Simulation summary

Mo4S7Te [#156], Re_Mo (site 4 of 4), 1 out of 12 by vdW-DF2 (remark: doubtful: it includes the strain energy of another functional's geometry) => substitution energy E_sub 1.35 eV
La3Ir3Ga2 [P21/m], neutral Ga-on-Ir antisite (8-fold site), 32-atom cell by vdW-DF-C09 => density of states within about 0.4 eV of the Fermi energy 0.672 states/eV per atom
Rb2HgGeSe4 [I-42m] by GGA-PBEsol => hole conductivity effective mass (directional harmonic mean) 0.627 m_0, Voigt–Reuss–Hill shear modulus 9.92 GPa, Young's modulus E in the Hill approximation 25.83 GPa, elastic modulus C11 36.59 GPa, elastic modulus C12 12.40 GPa
FeNb2S6, free-standing 2D crystal by GGA-PBEsol => density of states within about 0.4 eV of the Fermi energy 0.413 states/eV per atom, spin polarisation in the vicinity of the Fermi level -55.10 %, largest atomic spin magnetic moment 2.118 Bohr magnetons
Zr2Si (dizirconium silicide) [#189], (10-10) facet, film 19.0 angstroms in thickness by r2SCAN meta-GGA => average nearest-neighbor distance 2.757 Å, film thickness measured between the outermost atomic centers 17.43 Å, closest atom–atom distance 2.673 Å
AlN (aluminium nitride) [#136], (1 1 0) facet, film 9.4 angstroms in thickness by AM05 => ionization energy 5.53 eV; vs measured: AlN (P63mc): ionisation energy = 9.5 eV (air-exposed epitaxial film, unchanged after sputter and anneal, synchrotron ARUPS)
Cu3SbS4 [#31], Ge_Sb, 1 out of 4 by PET-MAD-S 1.6 (machine-learned potential) => substitution energy E_sub -0.99 eV
KZrF5 [#71], (0 0 1) facet, film 4.6 angstroms in thickness by r2SCAN meta-GGA => surface formation energy 0.19 J/m2
Zn2STe [#160], (11-20) facet, film 6.1 angstroms in thickness by r2SCAN meta-GGA => average nearest-neighbor distance 2.362 Å, film thickness measured between the outermost atomic centers 4.711 Å, closest atom–atom distance 2.253 Å
Ti3SnN [Cmcm], Mo substituting for Ti (15-fold site), 1 in 18 by GGA-PBEsol => lattice parameter a 3.088 Å, lattice constant b 11.30 Å, c 8.358 Å, doped-site bond distance d_avg, averaged over the 2 nearest neighbours 2.144 Å, ΔV_atom/V_atom -0.190 %
gamma-titanium monoaluminide, Zr_Ti, 1 out of 16 by SOGGA => density of states within about 0.4 eV of the Fermi energy 0.890 states/eV per atom
PtTaNbS4Se2 [Cm] by r2SCAN+D3(BJ) => calculated band gap 0.00 eV